Simulation summary

loss of a C atom from CNH* to the Hf/N-terminated HfN(100) surface, leaving NH* + C*
functional: harmonic transition-state theory on r2SCAN+rVV10//rev-vdW-DF2
remark: the same calculation in rev-vdW-DF2 missed its lab check on barriers; the program warned about an electronic state; the barrier may be too low, as DFT didn't follow the whole path
log₁₀ of the forward rate constant kf (s⁻¹) at 200 °C: -0.2
log₁₀ of the forward rate constant kf (s⁻¹) at 300 °C: 2.0
log₁₀ of the forward rate constant kf (s⁻¹) at 400 °C: 3.6
300 °C reverse rate constant per site at unit coverages, log10(k/s⁻¹): 4.7